DFT results

According to revPBE+D3(BJ), Sb substituting for Se (4-fold site) in K4SrSe2F2 [P4/mmm] (12.5% Sb) has a net spin moment of the cell of 1 μB and a largest spin moment on one atom of 0.497 μB. At the GGA-PBE level, calcite-type CdCO3 shows a static dielectric constant of 10.2. At the HSE06@PBE level, a (11-20)-oriented MgZnO2 surface [No. 156] (9.9 Å film) shows an ionization potential of 7.26 eV. According to MACE-MPA-0 (machine-learned potential), a (11-20)-oriented RuIr surface [No. 187] (5.4 Å film) has a surface energy of 3.18 J/m2. At the PBE0 level, a (0 0 1)-oriented PbCl2-type ThS2 surface [No. 62] (8.6 Å film) shows a theoretical band gap of 4.62 eV. At the GGA-PBE level, the (10-10) surface of NiMoP2 [P63/mmc] (11.6 Å film) shows a mean distance to the nearest neighbour of 2.319 Å, a distance between the film's outermost nuclei of 10.72 Å and a shortest distance between two atoms of 2.233 Å. At the GGA-PBE level, a neutral Si-on-Ge antisite in Ge3Si3N8 [R3] (28-atom cell, from the pure elements) (remark: doubtful: it includes the strain energy of another functional's geometry) shows a formation energy of -2.60 eV. According to HSE06@PBE, Sr2HfSiO6 [No. 225] has a theoretical band gap of 6.20 eV.